Crystal, Case, Theory, Remark, Result, expt.
C2/m Pt3Si(110) on P21/c La2SiO5(010), -, r2SCAN+rVV10 with HSE06 band edges, this method failed a lab check: a barrier's change between two metals on one substrate, barrier height ΦBn 3.24 eV; barrier height ΦBp 3.00 eV, -
tetragonal TiAl(110)/monoclinic Ga₂Se₃(010) stack, -, r2SCAN+rVV10 with HSE06 band edges, this method failed a lab check: a barrier's change between two metals on one substrate, barrier height ΦBn 0.79 eV; barrier height ΦBp 1.27 eV, -
"Al_Si substitutional impurity at the CoSi₂(001)∥Si(001) interface, sevenfold-coordinated variant", 1.69×10¹⁴ per cm², r²SCAN, another sort of site lies lower; an idealized interface; this method failed its lab check, electron SBH 0.51 eV; p-type SBH 0.26 eV, -
RhTe/AlN(0001) contact, -, r2SCAN with HSE06 band edges, this method failed its lab check, barrier height ΦBn 1.95 eV; barrier height ΦBp 3.66 eV, -
orthorhombic TiSi(210)/rhombohedral B(011̄2) stack, -, r2SCAN+rVV10 with HSE06 band edges, this method failed a lab check: a barrier's change between two metals on one substrate, barrier height ΦBn 1.31 eV; barrier height ΦBp 0.74 eV, -
TiSi₂(021) [Cmcm]/rhombohedral LaAlO₃(112̄0) stack, -, r2SCAN+rVV10 with HSE06 band edges, this method failed a lab check: a barrier's change between two metals on one substrate, barrier height ΦBn 1.13 eV; barrier height ΦBp 4.11 eV, -
orthorhombic ZrGe₂(010)/tetragonal HfO₂(100) stack, -, r2SCAN+rVV10 with HSE06 band edges, this method failed a lab check: a barrier's change between two metals on one substrate, barrier height ΦBn 1.69 eV; barrier height ΦBp 4.61 eV, -
AuGa on 6H-SiC(0001), -, r2SCAN with HSE06 band edges, this method failed its lab check, barrier height ΦBn 1.19 eV; barrier height ΦBp 1.72 eV, -
WC-type MoP(101̄0)/hexagonal GaN(101̄0) stack, -, r2SCAN+rVV10 with HSE06 band edges, this method failed a lab check: a barrier's change between two metals on one substrate, barrier height ΦBn 0.28 eV; barrier height ΦBp 2.92 eV, -
substitutional Mo on the Ti site at the C49-TiSi₂(010)/Si₀.₅Ge₀.₅(001) interface, 1.62×10¹⁴ per cm², r²SCAN, an idealized interface; this method failed its lab check, electron SBH 0.35 eV; p-type SBH 0.24 eV, -
ZrO₂(210) (polar orthorhombic hafnia type) with a Pd(001) overlayer, -, r2SCAN+rVV10 with HSE06 band edges, -, barrier height ΦBn 2.70 eV, -
VRh₃/β-Ga₂O₃(100) contact, -, r2SCAN with HSE06 band edges, this method failed its lab check, barrier height ΦBn 0.19 eV; barrier height ΦBp 3.99 eV, -
bcc V(110)/rhombohedral BaNiF₆(112̄0) stack, -, r2SCAN+rVV10 with HSE06 band edges, this method failed a lab check: a barrier's change between two metals on one substrate, barrier height ΦBn 0.52 eV; barrier height ΦBp 3.46 eV, -
TiSb₂/β-Ga₂O₃(100) contact, -, r2SCAN with HSE06 band edges, this method failed its lab check, barrier height ΦBn 0.13 eV; barrier height ΦBp 4.06 eV, -
olivine-structured Mg₂SiO₄(100) with an Ag(001) overlayer, -, r2SCAN+rVV10 with HSE06 band edges, -, barrier height ΦBn 3.43 eV, -
W₂B/F-terminated diamond(110) contact, -, r2SCAN with HSE06 band edges, this method failed its lab check, barrier height ΦBn 1.48 eV; barrier height ΦBp 3.82 eV, -
tetragonal TaO₂(110)/tetragonal Sr₃Ti₂O₇(001) stack, -, r2SCAN+rVV10 with HSE06 band edges, this method failed a lab check: a barrier's change between two metals on one substrate, barrier height ΦBn 1.09 eV; barrier height ΦBp 2.37 eV, -
Pt/4H-SiC(0001̄) contact, -, r2SCAN with HSE06 band edges, this method failed its lab check, barrier height ΦBn 0.85 eV; barrier height ΦBp 2.28 eV, "Pt on SiC (4H): Schottky barrier for electrons = 1.39 eV ((0001) face, 300 K, n-type, Si face, I-V)"
lithiophosphate-structured Li₃PO₄(110) with a CuAu(101) overlayer, -, r2SCAN+rVV10 with HSE06 band edges, -, barrier height ΦBn 4.91 eV, -
Au₂Pb/AlGaN₂(101̄0) contact, -, r2SCAN with HSE06 band edges, this method failed its lab check, barrier height ΦBn 1.99 eV; barrier height ΦBp 2.19 eV, -
"NiSi₂/Si(110) contact, with interfacial As", -, r2SCAN with HSE06 band edges, this method failed its lab check, barrier height ΦBn 0.25 eV; barrier height ΦBp 0.87 eV, -
Pt₂Ga₃/AlN(0001) contact, -, r2SCAN with HSE06 band edges, this method failed its lab check, barrier height ΦBn 2.91 eV; barrier height ΦBp 2.70 eV, -
Ni3B on O-terminated diamond(001), -, r2SCAN with HSE06 band edges, this method failed its lab check, barrier height ΦBn 3.04 eV; barrier height ΦBp 2.26 eV, -
"ScSi/Si(110) contact, with interfacial B", -, r2SCAN with HSE06 band edges, this method failed its lab check, barrier height ΦBn 0.51 eV; barrier height ΦBp 0.61 eV, -